First-principles data

DFT (r2SCAN) gives hafnium indium carbide MAX phase an atomic volume of 18 Å³/atom.
r2SCAN with HSE06 band edges predicts that Te_I in tetragonal NdBi₂O₄I (P4/mmm, no. 123) (remark: 4f levels left out) has a (−/0) CTL above the VBM of 1.19 eV and a (−/0) CTL below the CBM of 0.86 eV.
hybrid DFT (HSE06) predicts that Zr_La in cubic lanthanum oxide (Ia3̄, no. 206) (Wyckoff position 8a (0, 0, 0)) has an emission linewidth at 300 K for hole capture by the 0 charge state of 0.58 eV.
hybrid DFT (HSE06) gives the (1 0 0) PbCl2-type europium(II) chloride surface (outermost layer Cl, subsurface Cl and 2 Eu, from the bulk band edges) an electron affinity of 2.3 eV.
hybrid DFT (HSE06) predicts that the (213̄0) 2H-gallium antimonide surface (outermost layer GaSb, subsurface GaSb, from the bulk band edges) has an electron affinity of 3.9 eV. In experiments on GaSb (F-43m), the electron affinity is 4.06 eV (approximate value).
r2SCAN+rVV10 with HSE06 band edges predicts that In_Sn in monoclinic Zr₃Sn₂Se₈ (C2/m, no. 12) (remark: further charges may be stable) has a 300 K emission peak width (FWHM) for capture of a CBM electron by the 0 charge state of 0.26 eV.
DFT (r2SCAN) predicts that the (101) surface of UNi2B2C (I4/mmm) (ending in half a plane of U over Ni) has a mean tensile surface stress (τ11 + τ22)/2 of 1.0 N/m.
DFT (r2SCAN) predicts that the (1 1 0) cubic SrIrP surface (P2₁3, no. 198) (outermost layer a half layer of Sr, subsurface SrIrP) has a work function φ of 2.2 eV.
DFT (r2SCAN) gives the (1 0 0) full-Heusler Ni₂ZrSn surface (outermost layer 2 Ni, subsurface ZrSn) a work function φ of 4.4 eV.
r2SCAN with HSE06 band edges predicts that Ga_N in monoclinic La₂GaN₃ (C2/c, no. 15) (4e (0, 0.99, 0.25)) (remark: further charges may be stable) has a number of unpaired electrons (q = +4) of 0.00, a number of unpaired electrons (q = +2) of 0.00, a number of unpaired electrons (q = +1) of 1, a number of unpaired electrons (q = 0) of 0.00, a number of unpaired electrons (q = -1) of 1 and a number of unpaired electrons (q = -2) of 0.00.
r2SCAN with HSE06 band edges gives Hᵢ in perovskite strontium hafnium sulfide (in the growth environment that most promotes this defect) an E_form (EF at midgap) of 0.88 eV.
hybrid DFT (HSE06) predicts that the (101) surface of CuCd2GaTe4 (I-42m) (ending in half a plane of Cu over Te, from the bulk band edges) has an ionisation energy of 5.3 eV.
r2SCAN with HSE06 band edges predicts that O_As in chalcopyrite BeGeAs₂ (in the growth environment that most promotes this defect) has a formation energy in the +1 charge state with the Fermi level at the valence band maximum of 4.07 eV, a formation energy in the 0 charge state with the Fermi level at the valence band maximum of 3.92 eV, a formation energy in the -1 charge state with the Fermi level at the valence band maximum of 4.49 eV, a formation energy in the -2 charge state with the Fermi level at the valence band maximum of 5.42 eV and a formation energy in the -3 charge state with the Fermi level at the valence band maximum of 6.73 eV.
r2SCAN with HSE06 band edges predicts that Cl_O in rhombohedral barium arsenate (R3̄m, no. 166) (6c site at fractional coordinates (0, 0, 0.33), growth optimized for forming this defect) (remark: further charges may be stable) has an E_form (EF at midgap) of 2.34 eV.
DFT (r2SCAN) predicts that the (111) surface of ScRh3C (Pm-3m) (ending in half a plane of C over ScRh3) has a mean tensile surface stress (τ11 + τ22)/2 of 1.8 N/m.
r2SCAN with HSE06 band edges gives Vac_Zn in triclinic BiZn₂VO₆ (P1̄, no. 2) (2i, frac. coords. 0.28 0.91 0.59, growth conditions minimizing the defect's E_form) (remark: further charges may be stable) an E_form (EF at midgap) of 2.02 eV.
hybrid DFT (HSE06) predicts that the (0 2 1) orthorhombic TlCuHfS₃ surface (Cmcm, no. 63) (outermost layer Cu, subsurface S, from the bulk band edges) has an ionisation energy of 5.1 eV.
hybrid DFT (HSE06) gives the (011̄1) trigonal CaCu₂F₉ surface (P321, no. 150) (outermost layer F, subsurface 3 F, from the bulk band edges) (remark: The work function lies outside the usual range, so it may be wrong; The electron affinity lies outside the usual range, so it may be wrong) an ionisation energy of 9.5 eV.
r2SCAN+rVV10 with HSE06 band edges gives O_Cl in cubic Ca₃AsCl₃ (Pm3̄m, no. 221) (in the growth environment that most promotes this defect) (remark: further charges may be stable) a formation energy in the 0 charge state with the Fermi level at the valence band maximum of 2.32 eV and a formation energy in the -1 charge state with the Fermi level at the valence band maximum of 2.88 eV.
r2SCAN with HSE06 band edges predicts that Rb vacancy in RbYO2 (R-3m) (in the growth that favours it most) (remark: further charges may be stable) has an E_form (EF at midgap) of -0.25 eV.
r2SCAN with HSE06 band edges gives Oᵢ in monoclinic YAM (P2₁/c, no. 14) (remark: further charges may be stable) a number of unpaired electrons (q = +2) of 0.00, a number of unpaired electrons (q = +1) of 1, a number of unpaired electrons (q = 0) of 0.00 and a number of unpaired electrons (q = -2) of 0.00.
r2SCAN+rVV10 gives monoclinic C₆H₆BrCuNO₄ (P2₁/c, no. 14) an out-of-plane distance between a layer's outermost nuclei of 12.27 Å, an interlayer spacing in the crystal of 8.98 Å and a shortest interatomic distance between layers of 2.40 Å.
r2SCAN with HSE06 band edges gives Br on S's site in pyrite-type CdS2 (Pa-3) a 300 K emission peak width (FWHM) for capture of a CBM electron by the 0 charge state of 0.45 eV.
r2SCAN+rVV10 predicts that monoclinic CrTi₂Te₆ (C2/m, no. 12) has an out-of-plane distance between a layer's outermost nuclei of 3.45 Å, an interlayer spacing in the crystal of 6.55 Å and a shortest interatomic distance between layers of 3.86 Å.